PBEsol ΔSCF on r2SCAN geometries run on diamond cubic Si in Fd-3m, complex formed by chlorine at an interstitial site and a sulfur substitutional, charge +1, atom: S with 6 Si at 2.30 to 2.96 Å and 1 Cl at 2.63 Å, part of the defect (remark: such values missed their lab check, which had only other elements; one k-point can split like atoms by about 0.3 eV; less sure, as charge may have moved towards the hole) finished: S 2p core-level binding energy shift relative to substitutional S on the Si site in charge state 0 = 0.08 eV
HSE06 ΔSCF on r2SCAN geometries run on low quartz (SiO2), complex formed by a sulfur-for-oxygen substitution and a magnesium-for-silicon substitution, charge +2, atom: S with 2 O at 1.60 to 1.61 Å and 1 Si at 2.45 Å, part of the defect (remark: such values missed their lab check, which had only other elements) finished: S 2p core-level binding energy shift relative to substitutional S on the O site in charge state 0 = 6.60 eV